Computed values

At the PBEsol level, WRu₃ (space group #221) shows a density of states within about 0.2 eV of the Fermi energy of 0.867 states/eV per atom and a mean magnitude of the group velocity on the Fermi surface of 5.044 10⁵ m/s.